1. the gas-phase reaction Al(CH3CH(CH2)CH3)2(Me-amd) → Al(CH3NC(CH2)NCH3)(CH3CH(CH2)CH3) + CH3CH(CH3)CH3, Me-amd: N,N'-dimethylacetamidinate: rev-vdW-DF2//PBE0-D3(BJ) (remark: the same calculation in ωB97M-V missed its lab check on main-group barriers) single-step activation enthalpy at 298 K 222.4 kJ mol⁻¹
2. the gas-phase reaction MoOF4 + SiH(OSiH3)3 → MoH(O)F3 + SiF(OSiH3)3, second reactant: a molecular model of a hydride; surface modeled: silica: PBE0-D3(BJ)//ωB97X-D3(BJ) (ωB97X-V for some structures) (remark: not checked against measurements; part of the path wasn't followed, so the barrier may be higher) enthalpy of the singlet transition state relative to the separated reactants at 298 K 59.1 kJ mol⁻¹
3. the gas-phase reaction Zn(iPr)2 → ZnH(iPr) + propene: r2SCAN-D4//PBE0-D3(BJ) (remark: not checked against measurements) single-step enthalpy barrier at 298 K 167.1 kJ mol⁻¹
4. gas-phase reaction MgEt2 → MgHEt + C2H4: ωB97M(2)//PBE0-D3(BJ) (remark: not checked against measurements) single-step enthalpy barrier at 298 K 142.4 kJ mol⁻¹